Crystal, System, Theory, Remark, Result
clean W(110), "Si atom (in Cl2HSi; bonded to H and 2 Cl, and to 4 W of the surface) of reacted SiHCl3 (split into Cl2HSi (on W) and Cl (on W)), surface coverage 0.88 nm⁻²", r2SCAN on r2SCAN+rVV10 geometries, other products may be lower, "ground-state q_Bader(Si) 1.35 e; Bader charge on Si in the core-hole state, including the charge of the hole 0.44 e; screening electrons gained by the adsorbate with the core hole (Bader count, which overstates charge transfer) 1.19"
clean Mo(110), "surface Mo atom (bonded to 10 Mo, and to N of the adsorbate; 0.1 Å above the adsorbate-free surface's top heavy atom; one of 3 alike) beside intact adsorbed benzotriazole, surface coverage 0.89 nm⁻²", r2SCAN on r2SCAN+rVV10 geometries, -, "ground-state q_Bader(Mo) 0.23 e; Bader charge on Mo in the core-hole state, including the charge of the hole -0.21 e; spread of initial-state Mo 3d5/2 binding-energy shifts over like sites (maximum minus minimum) 0.07 eV"